crystal & space group & case & method & remark & result \\
\hline
Hf6Sb2As (10-10) & P-62m, no. 189 & 19.4 Å thick & DFT-PBEsol & doubtful: the cells may differ in a second way, such as a distortion that only some of them made, so their differences needn't come from the stated change & density of states within about 0.2 eV of the Fermi level 0.698 states/eV per atom \\
Y5PtS4 & I4/mmm & neutral Pt-on-Y antisite (next to 6 S), 30-atom cell & DFT-PBEsol & - & density of states within about 0.4 eV of the Fermi level 0.462 states/eV per atom \\
L10 HgPt (110) & - & 8.4 Å thick & DFT-PBEsol & - & surface energy 1.1 J/m2 \\
Ge15Si & Fmm2, no. 42 & Ge-site Al (site 4 of 5), 1/30 substitution & PET-OMat-S+D3(BJ) (machine-learned potential) & - & substitution energy 0.3 eV \\
La8SiSb5 & I-4, no. 82 & - & TM & - & density of states within about 0.4 eV of the Fermi level 0.889 states/eV per atom \\
lithium indium diphosphate & P21, no. 4 & Li-site Na, 1/6 substitution & DFT-PBEsol & doubtful: the cell isn't fully relaxed & substitution energy 0.3 eV \\
Zr8N2O & C2/m, no. 12 & neutral vacancy on the Zr sublattice (3-fold site), vs. pure elements, 33 atoms/cell & DFT-r2SCAN & - & formation energy 4.3 eV \\
NiF3 & R-3 & (11-20) surface, 12.0 Å film & DFT-HSE06 & - & electron affinity 9.0 eV \\
WTaSi4 (101) & P4/mmm, no. 123 & 12.0 Å thick & DFT-PBEsol & - & surface energy 2.4 J/m2 \\
HfYBa2O6 & Fm-3m, no. 225 & neutral vacancy on the O sublattice, vs. pure elements, 40 atoms/cell & r2SCAN+rVV10 & - & formation energy 0.0 eV \\
Pd7Cr3 (110) & C2/m, no. 12 & 14.9 Å thick & vdW-DF2 & not the ground state & work function 5.1 eV \\
Zr6B2CS3 & P-1, no. 2 & neutral interstitial H, vs. pure elements, 36 atoms/cell & r2SCAN+SOC & doubtful: it includes the strain energy of another functional's geometry & formation energy 0.2 eV \\